Computed values

Within r2SCAN, a (010) slab of monoclinic ordered Sn0.4Ge0.6Se0.8Te0.2 in Cm (6.1 Å thin film) is found to have an electron affinity of 4.19 eV.